Computed values

Calculations on the cleavage of the Zr–O bond by aqueous HF<sub>2</sub>⁻ in the Zr(OH)<sub>3</sub>-OZr(OH)<sub>3</sub> cluster model of ZrO<sub>2</sub> (extra explicit waters: 4, etchant: 1 M, path: new group binds to the metal first) with ωB97M-V/SMD//B3LYP-D4 (remark: this method missed its lab check; includes the metal's uptake of water; the metal may hold too few waters; forms with a further bridge, which can be much lower, were left out) yield a Gibbs free energy of association of the separated reactants into the reactant complex at 25 °C of -91.6 kJ mol⁻¹, a ΔG of TS1 for Zr-F bond formation at 25 °C with respect to the separate reactants of -66.9 kJ mol⁻¹, a ΔG(INT1) at 25 °C relative to separated reactants (scissile bond intact, incoming non-water ligand coordinated to the metal) of -126.8 kJ mol⁻¹, a free-energy barrier height of TS2 vs. free reactants (Zr–F made, Zr–O broken), 25 °C of -98.8 kJ mol⁻¹, a G<sub>rel</sub> of intermediate 2 after coordination of a new non-water ligand to the metal and before bond cleavage (25 °C, reference: separated reactants) of -159.1 kJ mol⁻¹ and a Gibbs energy of the third transition state relative to the separated reactants (Zr-O forms and Zr-O breaks, 25 °C) of -101.5 kJ/mol.
Calculations on the aqueous TaO(OH)<sub>2</sub>-OTaO(OH)<sub>2</sub> + HF reaction (Ta–O cleavage, Ta<sub>2</sub>O<sub>5</sub> cluster model) (no further explicit solvent waters, etchant at 1 M, metal binds the new group first) with LC-ωPBE-D3(BJ)/SMD//B3LYP-D4 (remark: this method missed its lab check; includes the metal's uptake of water; the metal may hold too few waters; forms with a further bridge, which can be much lower, were left out) yield a Gibbs free energy of association of the separated reactants into the reactant complex at 25 °C of -8.2 kJ mol⁻¹, a Gibbs free energy of the first transition state (Ta-F bond formation and H transfer) relative to the separated reactants at 25 °C of -0.2 kJ mol⁻¹, a Gibbs free energy of the intermediate (bond intact, new non-water ligand on the metal) relative to the separated reactants at 25 °C of -70.0 kJ mol⁻¹, a ΔG<sub>TS2</sub> relative to the free reactants (Ta-O breaking, T = 25 °C) of 2.3 kJ mol⁻¹ and a G<sub>rel</sub> of the product complex (25 °C, reference: infinitely separated reactants) of -14.3 kJ mol⁻¹.
Calculations on the aqueous cleavage of the Si-O bond of Si(OH)3-OH by water (helped by ethylenediamine) (plus 3 explicit H2O, etchant conc. 1 M, proceeding associatively) with ωB97M-V/C-PCM//B3LYP-D4 (remark: this method missed its lab check) yield a Gibbs free energy of association of the separated reactants into the reactant complex at 25 °C of 4.8 kJ mol⁻¹, a Gibbs free energy of the first transition state (Si-O bond formation and H transfer) relative to the separated reactants at 25 °C of 49.9 kJ mol⁻¹, a ΔG(INT) vs. separated reactants (adduct, 25 °C) of 33.3 kJ mol⁻¹, a ΔG(TS2, Si–O cleavage + 2 H transfers) vs. separated reactants at 25 °C of 54.4 kJ mol⁻¹ and a G<sub>rel</sub> of the product complex (25 °C, reference: infinitely separated reactants) of 4.6 kJ mol⁻¹.
With LC-ωPBE-D3(BJ)/SMD//B3LYP-D4, we obtain for the aqueous cleavage of the Si-H bond of Si-H at a corner of a ten-atom cage cut from silicon and capped with H, as on a (111) face (a cluster model of silicon) by water (helped by NH3) (plus 3 explicit H2O, etchant conc. 1 M, proceeding associatively) (remark: this method missed its lab check) a Gibbs free energy of association of the separated reactants into the reactant complex at 25 °C of 26.9 kJ mol⁻¹, a Gibbs free energy of the first transition state (Si-O bond formation and H transfer) relative to the separated reactants at 25 °C of 84.9 kJ mol⁻¹, a relative free energy ΔG of the adduct IM1 at 25 °C (separated reactants taken as zero) of 77.1 kJ mol⁻¹, a ΔG<sub>TS2</sub> relative to the free reactants (Si-H breaking, T = 25 °C) of 115.2 kJ mol⁻¹, a ΔG(separated reactants → Int2) at 25 °C, with the bond cleaved and a new substituent on the central atom of 97.2 kJ mol⁻¹ and a G<sub>rel</sub> of the product complex (25 °C, reference: infinitely separated reactants) of -19.1 kJ mol⁻¹.
With ωB97M-V/C-PCM//B3LYP-D4, we obtain for the aqueous reaction Si(OH)<sub>2</sub>F-OH + H<sub>3</sub>O⁺ (acid hydrolysis of the Si-O bond) (plus 3 explicit H2O, etchant conc. 1 M, proceeding associatively) (remark: this method missed its lab check; probably too high, as the hydronium must stay beside the bond) a Gibbs free energy of association of the separated reactants into the reactant complex at 25 °C of 35.4 kJ mol⁻¹, a relative free energy ΔG of the adduct IM1 at 25 °C (separated reactants taken as zero) of 75.2 kJ mol⁻¹, a ΔG(IM2) relative to isolated reactants (adduct, T = 25 °C) of 63.0 kJ mol⁻¹, a Gibbs energy of the third reaction intermediate (adduct) minus the summed Gibbs energies of the individual reactants at 25 °C of 74.5 kJ mol⁻¹, a Gibbs free energy change at 25 °C on going from the separated reactants to transition state 4 (breaking of the Si-O bond) of 66.4 kJ mol⁻¹ and a G<sub>rel</sub> of the product complex (25 °C, reference: infinitely separated reactants) of 33.0 kJ mol⁻¹.
Calculations on the aqueous-phase reaction Si(OH)<sub>3</sub>-Si(GeH<sub>3</sub>)<sub>3</sub> + OH⁻ (Si–Si cleavage, SiGe cluster model) (plus 3 explicit H2O, etchant conc. 1 M, proceeding associatively) with ωB97M-V/SMD//B3LYP-D4 (remark: this method missed its lab check) yield a Gibbs free energy of association of the separated reactants into the reactant complex at 25 °C of -18.6 kJ mol⁻¹, a Gibbs free energy of the first transition state (Si-O bond formation and H transfer) relative to the separated reactants at 25 °C of 35.8 kJ mol⁻¹, a relative free energy ΔG of the adduct IM1 at 25 °C (separated reactants taken as zero) of 4.9 kJ mol⁻¹, a ΔG(separated reactants → Int2) at 25 °C, with the bond cleaved and a new substituent on the central atom of -52.2 kJ mol⁻¹, a ΔG‡ for H transfer via TS3 measured from the separated reactants at 25 °C of -27.3 kJ mol⁻¹ and a G<sub>rel</sub> of the product complex (25 °C, reference: infinitely separated reactants) of -106.6 kJ mol⁻¹.
With ωB97M-V/SMD//B3LYP-D4, we obtain for the cleavage of the Sn–O bond by aqueous HF<sub>2</sub>⁻ in the Sn(OH)<sub>3</sub>-OSn(OH)<sub>3</sub> cluster model of SnO<sub>2</sub> (extra explicit waters: 2, etchant: 1 M, path: new group binds to the metal first) (remark: this method missed its lab check; includes the metal's uptake of water; the metal may hold too few waters; forms with a further bridge, which can be much lower, were left out) a Gibbs free energy of association of the separated reactants into the reactant complex at 25 °C of -45.4 kJ mol⁻¹, a Gibbs free energy of the first transition state (Sn-F bond formation and H transfer) relative to the separated reactants at 25 °C of -34.7 kJ mol⁻¹, a ΔG(INT1) at 25 °C relative to separated reactants (scissile bond intact, incoming non-water ligand coordinated to the metal) of -98.7 kJ mol⁻¹, a ΔG<sub>TS2</sub> relative to the free reactants (Sn-F bond forming, T = 25 °C) of -84.5 kJ mol⁻¹, a G<sub>rel</sub> of intermediate 2 after coordination of a new non-water ligand to the metal and before bond cleavage (25 °C, reference: separated reactants) of -148.5 kJ mol⁻¹ and a ΔG‡ for Sn-O bond cleavage via TS3 measured from the separated reactants at 25 °C of -95.5 kJ mol⁻¹.
With ωB97M-V/C-PCM//B3LYP-D4, we obtain for the aqueous cleavage of the Si-O bond of Si(OSiH3)(OH)2-OH (a cluster model of SiO2) by H2F3⁻ (3 further explicit waters, etchant at 1 mol/L, associative path) (remark: this method missed its lab check) a Gibbs free energy of association of the separated reactants into the reactant complex at 25 °C of 10.2 kJ mol⁻¹, a Gibbs free energy of the first transition state (Si-F bond formation and H transfer) relative to the separated reactants at 25 °C of 47.8 kJ mol⁻¹, a relative free energy ΔG of the adduct IM1 at 25 °C (separated reactants taken as zero) of 32.7 kJ mol⁻¹, a ΔG(IM2) relative to isolated reactants (adduct, T = 25 °C) of 23.6 kJ mol⁻¹, a ΔG<sub>TS2</sub> relative to the free reactants (Si-O breaking, T = 25 °C) of 22.7 kJ mol⁻¹ and a G<sub>rel</sub> of the product complex (25 °C, reference: infinitely separated reactants) of 4.2 kJ mol⁻¹.
With LC-ωPBE-D3(BJ)/SMD//B3LYP-D4, we obtain for the oxidation of the Si-Si bond in the silicon cluster model Si(SiH<sub>3</sub>)F<sub>2</sub>-SiH<sub>3</sub> by H<sub>2</sub>O<sub>2</sub> in aqueous solution (explicit solvation by 6 extra waters, 1 molar etchant, oxidation in more than one elementary step) (remark: this method missed its lab check) a Gibbs free energy of association of the separated reactants into the reactant complex at 25 °C of 27.3 kJ mol⁻¹, a ΔG(INT) vs. separated reactants (adduct, 25 °C) of 31.2 kJ mol⁻¹, a TS2 free energy at 25 °C referenced to infinitely separated reactants (Si-O bond making, Si-Si and O-O bond breaking, 2 H transfers) of 85.0 kJ mol⁻¹ and a G<sub>rel</sub> of the product complex (25 °C, reference: infinitely separated reactants) of -515.7 kJ mol⁻¹.
With PBE0-D3(BJ)/SMD//B3LYP-D4, we obtain for Si–N bond cleavage in Si(CH<sub>3</sub>)<sub>2</sub>(NH<sub>2</sub>)-NHSiH<sub>3</sub> (SiCN cluster model) by HF<sub>2</sub>⁻ and NH<sub>4</sub>⁺ in aqueous solution (associative mechanism, 3 additional explicit waters, preformed etchant complex at 1 mol/L) (remark: this method missed its lab check) a Gibbs free energy of association of the separated reactants into the reactant complex at 25 °C of -0.1 kJ mol⁻¹, a ΔG of TS1 for Si-F bond formation at 25 °C with respect to the separate reactants of 29.4 kJ mol⁻¹, a relative free energy ΔG of the adduct IM1 at 25 °C (separated reactants taken as zero) of -12.9 kJ mol⁻¹, a ΔG(IM2) relative to isolated reactants (adduct, T = 25 °C) of 16.8 kJ mol⁻¹, a ΔG‡ for Si-N bond cleavage via TS3 measured from the separated reactants at 25 °C of 20.0 kJ mol⁻¹ and a G<sub>rel</sub> of the product complex (25 °C, reference: infinitely separated reactants) of -14.3 kJ mol⁻¹.
Calculations on the aqueous cleavage of the Si-O bond of Si(CH3)3-OH (a cluster model of a low-k organosilicate) by OH⁻ (plus 3 explicit H2O, etchant conc. 1 M, proceeding associatively) with ωB97M-V/SMD//B3LYP-D4 (remark: this method missed its lab check) yield a Gibbs free energy of association of the separated reactants into the reactant complex at 25 °C of 7.4 kJ mol⁻¹, a ΔG of TS1 for Si-O bond formation at 25 °C with respect to the separate reactants of 73.0 kJ mol⁻¹, a ΔG(INT) vs. separated reactants (adduct, 25 °C) of 60.9 kJ mol⁻¹, a ΔG<sub>TS2</sub> relative to the free reactants (Si-O breaking, T = 25 °C) of 75.2 kJ mol⁻¹ and a G<sub>rel</sub> of the product complex (25 °C, reference: infinitely separated reactants) of 8.0 kJ mol⁻¹.
Calculations on aqueous Ga-N scission with the HF/H<sub>3</sub>O⁺ pair as the etchant (GaF<sub>2</sub>(H<sub>2</sub>O)-NHGa(OH)<sub>2</sub>(H<sub>2</sub>O) cluster for GaN) (route starting with metal binding of the new group, in 1 M pre-associated etchant with 3 extra explicit solvent waters) with PBE0-D3(BJ)/SMD//B3LYP-D4 (remark: this method missed its lab check; includes the metal's uptake of water; the metal may hold too few waters; forms with a further bridge, which can be much lower, were left out) yield a Gibbs free energy of association of the separated reactants into the reactant complex at 25 °C of -32.8 kJ mol⁻¹, a Gibbs free energy of the first transition state (Ga-F bond formation and H transfer) relative to the separated reactants at 25 °C of -21.4 kJ mol⁻¹, a Gibbs free energy of the intermediate (bond intact, new non-water ligand on the metal) relative to the separated reactants at 25 °C of -40.5 kJ mol⁻¹, a Gibbs free energy of TS2 (Ga–N bond cleavage with H transfer) relative to the separated reactants at 25 °C of 26.3 kJ mol⁻¹ and a G<sub>rel</sub> of the product complex (25 °C, reference: infinitely separated reactants) of -65.8 kJ mol⁻¹.
Calculations on Si-O bond cleavage in the borosilicate glass cluster model Si(OH)<sub>3</sub>-OB(OH)<sub>2</sub> by two HF molecules in aqueous solution (associative mechanism, 3 additional explicit waters, preformed etchant complex at 1 mol/L) with PBE0-D3(BJ)/SMD//B3LYP-D4 (remark: this method missed its lab check) yield a Gibbs free energy of association of the separated reactants into the reactant complex at 25 °C of 18.0 kJ mol⁻¹, a G(TS1) − ΣG(isolated reactants) at 25 °C (Si–F bond formation and 3 H transfers) of 55.8 kJ mol⁻¹, a relative free energy ΔG of the adduct IM1 at 25 °C (separated reactants taken as zero) of 35.8 kJ mol⁻¹, a ΔG(IM2) relative to isolated reactants (adduct, T = 25 °C) of 35.9 kJ mol⁻¹, a ΔG‡ for Si-O bond cleavage via TS3 measured from the separated reactants at 25 °C of 46.1 kJ mol⁻¹ and a G<sub>rel</sub> of the product complex (25 °C, reference: infinitely separated reactants) of 6.2 kJ mol⁻¹.
Calculations on the oxidation of the Si-Ge bond in the SiGe cluster model Si(GeH<sub>3</sub>)(SiH<sub>3</sub>)(OH)-GeH<sub>3</sub> by aqueous peracetic acid (explicit solvation by 3 extra waters, 1 molar etchant, oxidation in more than one elementary step) with ωB97M-V/C-PCM//B3LYP-D4 (remark: this method missed its lab check) yield a Gibbs free energy of association of the separated reactants into the reactant complex at 25 °C of 29.9 kJ mol⁻¹, a G(TS1) − ΣG(isolated reactants) at 25 °C (Si–O bond formation and 2 H transfers) of 90.8 kJ mol⁻¹, a ΔG(INT) vs. separated reactants (adduct, 25 °C) of 79.8 kJ mol⁻¹ and a G<sub>rel</sub> of TS2 (Ge–O formation, Si–Ge and O–O scission, 25 °C, zero at isolated reactants) of 93.2 kJ mol⁻¹.
With ωB97M-V/SMD//B3LYP-D4, we obtain for the aqueous cleavage of the Si-Br bond of Si(SiH3)3-Br (a cluster model of silicon after a halogen's etch) by acid hydrolysis with H3O⁺ (no further explicit waters, etchant at 1 mol/L, direct path with no adduct) (remark: this method missed its lab check; with so few waters the separated reactants lie too high, so the etchant seems too reactive) a Gibbs free energy of association of the separated reactants into the reactant complex at 25 °C of 29.2 kJ mol⁻¹, a Gibbs free energy of the transition state (Si–O formation, Si–Br cleavage and H transfer) relative to the separated reactants at 25 °C of 198.7 kJ mol⁻¹ and a G<sub>rel</sub> of the product complex (25 °C, reference: infinitely separated reactants) of 71.4 kJ mol⁻¹.
With PBE0-D3(BJ)/SMD//B3LYP-D4, we obtain for the aqueous cleavage of the Si-O bond of Si(OH)F2-OH by water (3 further explicit waters, in pure water, associative path) (remark: this method missed its lab check) a Gibbs free energy of association of the separated reactants into the reactant complex at 25 °C of -0.1 kJ mol⁻¹, a relative free energy ΔG of the adduct IM1 at 25 °C (separated reactants taken as zero) of 17.4 kJ mol⁻¹, a Gibbs free energy change from the isolated reactants to the second transition state (hydrogen transfer) at 25 °C of 24.0 kJ mol⁻¹, a ΔG(IM2) relative to isolated reactants (adduct, T = 25 °C) of 25.7 kJ mol⁻¹, a ΔG‡ for H transfer via TS3 measured from the separated reactants at 25 °C of 23.8 kJ mol⁻¹ and a Gibbs energy of the third reaction intermediate (adduct) minus the summed Gibbs energies of the individual reactants at 25 °C of 18.2 kJ mol⁻¹.
With PBE0-D3(BJ)/SMD//B3LYP-D4, we obtain for aqueous Sn-O scission with the HF/H<sub>3</sub>O⁺ pair as the etchant (Sn(OH)<sub>3</sub>-OSn(OH)<sub>3</sub> cluster for SnO<sub>2</sub>) (route starting with metal binding of the new group, in 1 M pre-associated etchant with 3 extra explicit solvent waters) (remark: this method missed its lab check; includes the metal's uptake of water; the metal may hold too few waters; forms with a further bridge, which can be much lower, were left out) a Gibbs free energy of association of the separated reactants into the reactant complex at 25 °C of -94.1 kJ mol⁻¹, a G(TS1) − ΣG(isolated reactants) at 25 °C (Sn–F bond formation and 2 H transfers) of -60.6 kJ mol⁻¹ and a G<sub>rel</sub> of the product complex (25 °C, reference: infinitely separated reactants) of -107.1 kJ mol⁻¹.
Calculations on the Si-C bond-breaking step in the wet etch of Si(OH)F<sub>2</sub>-CH<sub>3</sub> (low-k organosilicate glass cluster model) by aqueous F⁻ with NH<sub>4</sub>⁺ (associative mechanism, 3 additional explicit waters, preformed etchant complex at 1 mol/L) with ωB97M-V/C-PCM//B3LYP-D4 (remark: this method missed its lab check) yield a Gibbs free energy of association of the separated reactants into the reactant complex at 25 °C of 13.8 kJ mol⁻¹, a ΔG of TS1 for Si-F bond formation at 25 °C with respect to the separate reactants of 32.6 kJ mol⁻¹, a relative free energy ΔG of the adduct IM1 at 25 °C (separated reactants taken as zero) of 10.8 kJ mol⁻¹, a TS2 free energy at 25 °C referenced to infinitely separated reactants (Si-O bond forming, 2 H transfers) of 137.6 kJ mol⁻¹, a ΔG(IM2) relative to isolated reactants (adduct, T = 25 °C) of 124.7 kJ mol⁻¹ and a relative free energy of TS3 (2 H transfers, 25 °C, isolated reactants = 0) of 135.0 kJ mol⁻¹.
Calculations on ethylenediamine-assisted hydrolysis of the Si–C bond in the low-k organosilicate cluster model Si(OSiH<sub>3</sub>)(OH)<sub>2</sub>–CH<sub>3</sub> in aqueous solution (plus 3 explicit H2O, etchant conc. 1 M, proceeding associatively) with ωB97M-V/SMD//B3LYP-D4 (remark: this method missed its lab check) yield a Gibbs free energy of association of the separated reactants into the reactant complex at 25 °C of 6.2 kJ mol⁻¹, a Gibbs free energy of the first transition state (Si-O bond formation and H transfer) relative to the separated reactants at 25 °C of 61.9 kJ mol⁻¹, a ΔG(INT) vs. separated reactants (adduct, 25 °C) of 48.2 kJ mol⁻¹, a ΔG‡(TS2) with respect to the separated reactants for Si–C scission with H transfer at 25 °C of 147.9 kJ mol⁻¹ and a G<sub>rel</sub> of the product complex (25 °C, reference: infinitely separated reactants) of -84.2 kJ mol⁻¹.
With PBE0-D3(BJ)/SMD//B3LYP-D4, we obtain for F⁻-induced In–N bond scission in the InN model cluster In(NH<sub>2</sub>)<sub>2</sub>(NH<sub>3</sub>)-NHIn(NH<sub>2</sub>)<sub>2</sub>(NH<sub>3</sub>) in water (extra explicit waters: 3, etchant: 1 M, path: new group binds to the metal first) (remark: this method missed its lab check; includes the metal's uptake of water; the metal may hold too few waters; forms with a further bridge, which can be much lower, were left out) a Gibbs free energy of association of the separated reactants into the reactant complex at 25 °C of -90.0 kJ mol⁻¹, a ΔG of TS1 for In-F bond formation at 25 °C with respect to the separate reactants of -47.5 kJ mol⁻¹, a Gibbs free energy of the intermediate (bond intact, new non-water ligand on the metal) relative to the separated reactants at 25 °C of -66.0 kJ mol⁻¹, a ΔG<sub>TS2</sub> relative to the free reactants (In-N breaking, T = 25 °C) of -37.1 kJ mol⁻¹ and a G<sub>rel</sub> of the product complex (25 °C, reference: infinitely separated reactants) of -58.2 kJ mol⁻¹.
With LC-ωPBE-D3(BJ)/SMD//B3LYP-D4, we obtain for Si–H bond cleavage in Si(SiH<sub>3</sub>)<sub>3</sub>-H (Si cluster model) by H2O in aqueous solution (no explicit water beyond the model, etchant concentration 1 mol·L⁻¹, direct mechanism, no adduct formed) (remark: this method missed its lab check) a Gibbs free energy of association of the separated reactants into the reactant complex at 25 °C of 10.6 kJ mol⁻¹, a Gibbs free energy of activation for Si–O bond formation, Si–H bond cleavage and H transfer at 25 °C relative to the separated reactants of 195.0 kJ mol⁻¹ and a G<sub>rel</sub> of the product complex (25 °C, reference: infinitely separated reactants) of -17.4 kJ mol⁻¹.
Calculations on Si–O bond cleavage by aqueous HF<sub>2</sub>⁻ in the low-k organosilicate cluster model Si(CH<sub>3</sub>)(OH)<sub>2</sub>-OSiH<sub>3</sub> (A-type (associative) path, +1 explicit H2O, 1 M etchant) with r²SCAN-D4/SMD//B3LYP-D4 (remark: this method missed its lab check; with so few waters the separated reactants lie too high, so the etchant seems too reactive) yield a Gibbs free energy of association of the separated reactants into the reactant complex at 25 °C of 1.1 kJ mol⁻¹, a ΔG of TS1 for Si-F bond formation at 25 °C with respect to the separate reactants of 49.8 kJ mol⁻¹, a ΔG(INT) vs. separated reactants (adduct, 25 °C) of 38.6 kJ mol⁻¹, a Gibbs free energy of TS2 (Si–O bond cleavage with H transfer) relative to the separated reactants at 25 °C of 47.7 kJ mol⁻¹ and a G<sub>rel</sub> of the product complex (25 °C, reference: infinitely separated reactants) of -2.1 kJ mol⁻¹.
Calculations on the aqueous cleavage of the Si-H bond of SiH2(CH3)-H (a cluster model of hydrogen-rich SiC or SiCO) by HF (3 further explicit waters, etchant at 1 mol/L, direct path with no adduct) with LC-ωPBE-D3(BJ)/SMD//B3LYP-D4 (remark: this method missed its lab check) yield a Gibbs free energy of association of the separated reactants into the reactant complex at 25 °C of 25.4 kJ mol⁻¹, an activation free energy ΔG‡ for Si–H scission with Si–F bond formation and 4 H transfers at 25 °C (referenced to infinitely separated reactants) of 97.9 kJ mol⁻¹ and a G<sub>rel</sub> of the product complex (25 °C, reference: infinitely separated reactants) of -51.2 kJ mol⁻¹.
With LC-ωPBE-D3(BJ)/SMD//B3LYP-D4, we obtain for Si-N bond scission by aqueous H<sub>3</sub>PO<sub>4</sub> in Si(OH)<sub>3</sub>-NHSiH<sub>3</sub> (a model cluster for Si3N4) (plus 2 explicit H2O, etchant conc. 1 M, proceeding associatively) (remark: this method missed its lab check) a Gibbs free energy of association of the separated reactants into the reactant complex at 25 °C of 17.3 kJ mol⁻¹, a ΔG of TS1 for Si-O bond formation at 25 °C with respect to the separate reactants of 37.0 kJ mol⁻¹, a ΔG(INT) vs. separated reactants (adduct, 25 °C) of -2.7 kJ mol⁻¹, a ΔG<sub>TS2</sub> relative to the free reactants (Si-N breaking, T = 25 °C) of 17.3 kJ mol⁻¹ and a G<sub>rel</sub> of the product complex (25 °C, reference: infinitely separated reactants) of -40.5 kJ mol⁻¹.